DFT results

According to r²SCAN+rVV10, the etch step *WF5 + *F → WF6(g) (the W is an adatom, and takes F from the terrace) on W(110) whose terrace holds 0.9 F atoms per nm² (in-plane supercell area: 1.13 nm2) (remark: not checked against measurements; the initial surface has a lower form) has a reaction energy to the separated products of 3.69 eV and a surface reaction energy before product desorption of 1.60 eV. According to DD-PBE0, interstitial O in amorphous InGaZnO4 (at a site where it rests at charge 0 as a peroxide ion, with O bonded to Ga at 2.04 Å, Zn at 2.16 Å, In at 2.27 Å, and O bonded to Ga at 2.06 Å, Ga at 2.15 Å, In at 2.42 Å) (remark: a learned potential made the glass; not checked against measurements, and a related check on crystals missed; a single hole may be bound too weakly; one site in one model; includes a lasting rearrangement of the glass; a lower form of another sort isn't counted) has a (-/2-) double acceptor level below the conduction band of 1.86 eV and a (-/2-) double acceptor level above the valence band of 1.67 eV.